Computed values

Calculations on the band of the antisymmetric C-H stretch of CH3 bonded to O (4 modes per cell) at the reacting site after the step O-Hf(OMe)3* + H2S → O-Hf(OMe)2(SH)* + MeOH (earlier: Hf(OMe)4 monomer binds at O-H and loses OMe as MeOH) on α-cristobalite SiO2(101) slab bearing 4.9 single silanols (≡Si-OH) per square nanometer of surface (1.6 nm² surface cell) with r2SCAN+rVV10 (remark: such values missed their lab check in r2SCAN+rVV10; the product may have lower forms) yield a harmonic vibrational frequency of the band's lowest mode of 3060 cm-1 and a harmonic wave number of the uppermost mode in the band of 3073 cm-1.